[LAK on r²SCAN geometries] a-InGaZnO₄, nearest metal to an H on metal at an O vacancy holding two H (charge 0) (remark: such values missed their lab check; a learned potential made the glass; some sites aren't minima in HSE06; some sites include a lasting rearrangement of the glass): size of the quadrupole coupling C_Q of ⁶⁷Zn (mean over 14 sites where that is Zn) = 18.4 MHz, size of the quadrupole coupling C_Q of ⁶⁷Zn (lowest of 14 sites where that is Zn) = 11.3 MHz, size of the quadrupole coupling C_Q of ⁶⁷Zn (highest of 14 sites where that is Zn) = 34.7 MHz, scatter (1σ) of the size of the quadrupole coupling C_Q of ⁶⁷Zn (over 14 sites where that is Zn) = 7.0 MHz, size of the quadrupole coupling C_Q of ⁶⁷Zn (mean over the 8 sites where it's bonded to 3 O and 1 H) = 19.3 MHz, size of the quadrupole coupling C_Q of ⁶⁷Zn (mean over the 3 sites where it's bonded to 4 O and 1 H) = 14.3 MHz